Simulation summary

Crystal  Symmetry  System  Theory  Mean outward NN displacement Δr around the defect [Å]  Displacement d_max of the most displaced host atom [Å]
Y2PdGa7  P4mm  V_Ga^0 (site 5 of 5), 30 atoms per supercell  PBEsol  -0.201  0.677
Mg3Pd4Sb  R-3m  V_Sb^0, 32 atoms per supercell  r2SCAN  0.002  0.082
CdZn6Se7  R3m  V_Se^0 (site 4 of 7), 42 atoms per supercell  r2SCAN  -0.051  0.963
MgZnO2  P63mc  neutral O vacancy (next to 3 Mg and 1 Zn), 32-atom cell  r2SCAN  -0.066  0.280
MoPd9Ag2  P4/mmm  V_Pd^0 (site 1 of 4), 24 atoms per supercell  r2SCAN  -0.071  0.111
Al3GaN4  P3m1  V_N^0 (site 4 of 4), 32 atoms per supercell  r2SCAN  -0.032  0.075
CdZnTe2  R3m  Cd_Te^0 (next to 3 Cd and 1 Zn), biaxially strained by -3% in the (0001) plane ({111} in cubic notation), cell of 28 atoms  PBEsol  -0.196  0.680
BaMnAl3  Pm-3m  Ba_Al^0, 40 atoms per supercell  PBEsol  0.102  0.102
ZrRu2Sn  P4/mmm  Zr_Ru^0, 32 atoms per supercell  r2SCAN  0.075  0.080
Ba2Bi2Se5  P-3m1  neutral Se vacancy (next to 3 Bi), 36-atom cell  r2SCAN+D3(BJ)  -0.117  0.458
GaAlAsSb  P-4m2  V_Al^0 (next to 4 As), 32 atoms per supercell  r2SCAN  -0.071  0.094
Mg4LaCu  P-62m  Mg_La^0, 54 atoms per supercell  r2SCAN  -0.053  0.126
Rh4ZnGe2  P4/mmm  V_Zn^0, 28 atoms per supercell  r2SCAN  -0.013  0.054
KTl2TaSe4  I-42m  Tl_K^0, 32 atoms per supercell  r2SCAN  -0.053  0.056
Mg2Cd4Se3Te3  Cm  V_Se^0 (site 2 of 3), 36 atoms per supercell  r2SCAN  -0.172  0.838
Zr3W3Al2C4  P3m1  V_Al^0 (next to 6 Al, 3 W and 3 Zr), 48 atoms per supercell  r2SCAN  -0.008  0.049